| Formula | Space group | Case | Method | Remark | Surface energy σ [J/m²] |
|---|---|---|---|---|---|
| titanium niobium germanide Ti4NbGe3 | I4/mcm | (101) slab, 11.3 Å film | r²SCAN | - | 1.9 |
| Ru2PtCuAl2 | P4/mmm | (110) surface, 6.4 Å film | HSE | doubtful: it includes the strain energy of another functional's geometry | 2.0 |
| Ru2Co intermetallic | P-3m1 | (0001) slab, 12.6 Å film | GGA-PBEsol | - | 2.8 |
| cesium calcium manganese chloride CsCaMnCl6 | C2 | (100) slab, 6.9 Å film | r2SCAN+rVV10 | doubtful: it includes the strain energy of another functional's geometry | 0.2 |